Within RPBE on rescaled r²SCAN geometries, a free-standing (110) slab, 1.09 nm thick, of Ir [Fm-3m] (thickness: 8 atomic layers, adsorbate: H (ordered, top side only), coverage: 9.5 atoms/nm²) (remark: not checked against measurements) is found to have an adsorption energy per H atom (against ½ H2, negative if bound, without zero-point energy) of -0.47 eV.
Within r²SCAN, a free-standing 1.11 nm thick (0001) film of MoP [P-6m2] (7 atomic layers, both faces Mo-terminated, with 5.5 H atoms/nm² adsorbed in an ordered layer on the top face) (remark: not checked against measurements) is found to have an adsorption energy per H atom (against ½ H2, negative if bound, without zero-point energy) of -0.88 eV.